ordered ZnTe0.25Se0.75 (P-43m, cubic) by r²SCAN+rVV10 → pressure coefficient of the band gap dE_g/dP 43.7 meV/GPa, theoretical volume deformation potential of the band gap aV -2.76 eV, theoretical dE_g^dir/d ln V -2.76 eV, bulk modulus B 63.1 GPa
La3Pd2Pt2Ge4 (Immm) by r2SCAN meta-GGA → reflectance at 450 nm 38 %, reflectance at 550 nm 37 %, reflectance at 633 nm 44 %, reflectance at 650 nm 45 %
Na4EuSi2Se6 (C2) by r²SCAN+rVV10 → magnetic polarization J 0.25 T
La2PdN2 (I4/mmm, tetragonal) by r2SCAN meta-GGA → Pd–N nearest-neighbor distance 2.13 angstrom, La–N nearest-neighbor distance 2.37 angstrom
Rb2VS3 (C2/m, monoclinic) by r²SCAN+rVV10 → convex hull distance ΔE_hull 3 meV atom⁻¹, cohesive energy 4.03 eV/atom, crystal density 2.99 g cm⁻³
Sn2Se3 (Cc) by r²SCAN+rVV10 → compression modulus 20 GPa
Zr3ZnC (Cmcm, orthorhombic) by r2SCAN meta-GGA → bare conduction-electron plasma energy Ep 3.14 eV, lowest bare plasma energy over all polarisations 2.28 eV, first (lowest) plasmon energy 17.06 eV, plasmonic quality factor −ε1/ε2 at 633 nm 0.10, percentage of solar radiation absorbed by an opaque slab 48 %, visible light transmittance of a 10 nm film 37 %
SrIrGa5 (P4/mmm, tetragonal) by r2SCAN meta-GGA → interband imaginary permittivity ε″ at 3 eV 12, interband imaginary permittivity ε″ at 5 eV 6.6